Simulation summary

Task: estimate the r2SCAN+SOC result for a (001) slab of tetragonal Ir5Rh4 in I4/mmm (film thickness 3.8 Å) (remark: doubtful: it includes the strain energy of another functional's geometry).
Answer: surface energy 2.88 J/m²

Q: What does r2SCAN+D3(BJ) give for the neutral V_In defect (site 2 of 5) in monoclinic ordered In0.625Al0.375As in Pm (32 atoms per supercell) (remark: doubtful)?
A: The net spin moment of the cell is 0.953 μB.

Task: estimate the r2SCAN+D3(BJ)-ATM+SOC result for the Cd_Al defect in hexagonal Ti6AlAs2 in P-62m (x_Cd = 16.7%).
Answer: density of states within about 0.4 eV of the Fermi level 0.578 states/eV per atom

Q: What does r2SCAN+SOC give for the Bi_Sn defect in tetragonal HfRh6Sn in P4/mmm (substitution level 1/4)?
A: The substitution energy is 1.18 eV.

Task: estimate the BEEF-vdW result for a sheet of Nb2WS4Se2 in Cm (1 layer).
Answer: density of states within about 0.2 eV of the Fermi level 0.701 states/eV per atom

Task: estimate the r2SCAN+SOC result for cubic Hf3ZrN in Pm-3m.
Answer: density of states within about 0.4 eV of the Fermi level 0.792 states/eV per atom

Q: What does GGA-PBEsol give for a (010) slab of orthorhombic dihafnium nitride in Pnnm (film thickness 13.6 Å)?
A: The calculated band gap is 0.00 eV.

Task: estimate the HSE06+D3 result for a 2D slab of orthorhombic InGaS2Se in Cmc21 (3 layers thick) (remark: doubtful: the cell may not be fully relaxed).
Answer: height between the outermost atoms 27.06 Å and mean spacing of the layers 9.843 Å

Q: What does mBEEF give for Si4GeSn3 in R3?
A: The density of states within about 0.4 eV of the Fermi level is 0.231 states/eV per atom.

Task: estimate the r²SCAN result for YbPtSb in F-43m.
Answer: calculated band gap 0.00 eV

Task: estimate the r2SCAN+D3(BJ)-ATM result for a vanadium atom occupying a tellurium lattice site (site 1 of 2) in tetragonal YAgTe2O8 in I-4 (substitution level 1/8) (remark: doubtful).
Answer: net spin moment of the cell 0.221 μB and largest spin moment on one atom 0.171 μB

Task: estimate the r²SCAN result for tetragonal PuNi2Si2 in I4/mmm.
Answer: density of states within about 0.4 eV of the Fermi level 1.026 states/eV per atom, spin polarisation near the Fermi level 0.04 % and largest spin moment on one atom 4.778 μB

Q: What does GGA-PBEsol give for a (100)-cut slab of CaLa2Pd (roughly 11 angstroms thick, using the ordered phase's crystallographic axes)?
A: The calculated band gap is 0.00 eV.

Q: What does GGA-PBEsol give for tetragonal La2Rh4CuSn3 in P-4m2?
A: The density of states within about 0.4 eV of the Fermi level is 0.599 states/eV per atom.

Task: estimate the r²SCAN result for Li8TeS3 in Pm-3m (remark: doubtful: it includes the strain energy of another functional's geometry).
Answer: energy of mixing from Li2S and Li2Te in the Fm-3m structure 37.88 meV/atom

Task: estimate the GGA-PBEsol result for the In_Pt defect in γ′-Pt3Al (substitution level 1/24).
Answer: substitution energy -0.15 eV